{"compound": "Ti₃Co₃GeSi₂", "space_group": "P6̄2m", "method": "PET-OMat-S (machine-learned potential)", "heat of formation [eV per atom]": -0.71}
{"compound": "ordered PbS₀.₂₅Se₀.₂₅Te₀.₅", "space_group": "Pmm2", "method": "PET-OMAD-S (machine-learned potential)", "heat of formation [eV per atom]": -0.43}
{"compound": "octalithium plumbate (Li₈PbO₆)", "space_group": "R3̄", "method": "PBE", "remark": "doubtful: it includes the strain energy of another functional's geometry", "heat of formation [eV per atom]": -1.67}
{"compound": "Hf4Al2CN", "space_group": "P-3m1", "method": "PBE", "heat of formation [eV per atom]": -0.99}
{"compound": "Cd₄Sb₂O", "space_group": "I4/mmm", "method": "LAK", "remark": "doubtful: it includes the strain energy of another functional's geometry", "heat of formation [eV per atom]": -0.28}
{"compound": "BaCaTiSnO₆", "space_group": "I4̄", "method": "PBEsol", "heat of formation [eV per atom]": -2.77}
{"compound": "aluminum tantalate (AlTaO₄)", "space_group": "P4̄m2", "method": "r2SCAN", "heat of formation [eV per atom]": -3.01}
{"compound": "HoFe₄As₁₂", "space_group": "Im3̄", "method": "PBE", "heat of formation [eV per atom]": -0.35}